Simulation summary

| Crystal | Space group | Functional | Calculated band gap [eV] |
|---|---|---|---|
| HfW2O8 | P-3m1 | rev-vdW-DF2 | 3.64 |